According to DFT (PBEsol), Cd substituting for Cu in Cu2ScGaO4 [P-3m1] (12.5% Cd) has a cell length a of 3.101 Å, a unit cell dimension c of 11.56 Å, an average distance from the impurity site to the 2 nearest atoms of 2.127 Å and an atomic volume change ΔΩ/Ω0 of 2.164 %.

According to DFT (PBEsol), N_O (next to 3 Rh) in rhodium iridium oxide (RhIrO₄) [Pmn2₁, No. 31] (12.5% N) has a cell length a of 3.113 Å, a lattice constant b of 8.981 Å, a unit cell dimension c of 4.492 Å, an average distance from the impurity site to the 3 nearest atoms of 1.904 Å and an atomic volume change ΔΩ/Ω0 of 0.309 %.

At the DFT (PBEsol) level, a 2D form of platinum(IV) selenide (PtSe₂) shows a cell length a of 3.700 Å, an average nearest-neighbor distance of 2.499 Å, a vertical distance between the top and bottom atoms of 2.593 Å and a mean bond length at the Pt site for 6-fold coordination of 2.499 Å.

At the DFT (PBE) level, Ga substituting for Zn (site 2 of 3) in Mg4Zn3O7 [R3m] (11.1% Ga) shows a cell length a of 3.048 Å, a unit cell dimension c of 52.14 Å, an average distance from the impurity site to the 6 nearest atoms of 2.089 Å and an atomic volume change ΔΩ/Ω0 of 1.403 %.

According to DFT (r2SCAN), a sheet of BiSb3O4Br4 has a cell length a of 5.415 Å and a vertical distance between the top and bottom atoms of 5.681 Å.

At the DFT (PBEsol) level, C_N in willemite-II trisilicon tetranitride [I-43d, No. 220] (6.25% C) shows a cell length a of 6.499 Å, an average distance from the impurity site to the 3 nearest atoms of 1.825 Å and an atomic volume change ΔΩ/Ω0 of 1.177 %.

At the DFT (PBEsol) level, Cl_Se (next to 4 Cd and 2 Mg) in magnesium tin cadmium selenide (Mg₂SnCdSe₄) [P4/mmm, No. 123] (25% Cl) shows a cell length a of 4.047 Å, a unit cell dimension c of 11.27 Å, an average distance from the impurity site to the 6 nearest atoms of 2.856 Å and an atomic volume change ΔΩ/Ω0 of 2.153 %.

According to DFT (PBEsol), Ga₂AsP [Cm, No. 8] has a cell length a of 6.769 Å, a lattice constant b of 11.72 Å, a unit cell dimension c of 6.441 Å, a crystal density of 4.782 g cm⁻³, an average nearest-neighbor distance of 2.376 Å and a cell angle beta (conventional cell) of 90.00 °.

According to DFT (PBEsol), Sc₆CdIn intermetallic [P-6m2, No. 187] has a cell length a of 6.328 Å and a unit cell dimension c of 5.122 Å.

According to DFT (PBEsol), CoNiSi4 [Pmmn] has a cell length a of 3.762 Å, a lattice constant b of 5.338 Å and a unit cell dimension c of 7.555 Å.

According to DFT (PBE), Sn_Sb in indium monoantimonide (InSb) (1 in 16) has a cell length a of 6.634 Å, an average distance from the impurity site to the 4 nearest atoms of 2.829 Å and an atomic volume change ΔΩ/Ω0 of -0.025 %.

At the DFT-LDA level, Ga_Co in Co₂Pd intermetallic [P-3m1, No. 164] (1 in 18) shows a cell length a of 2.572 Å, a unit cell dimension c of 6.147 Å, an average distance from the impurity site to the 12 nearest atoms of 2.575 Å and an atomic volume change ΔΩ/Ω0 of 0.702 %.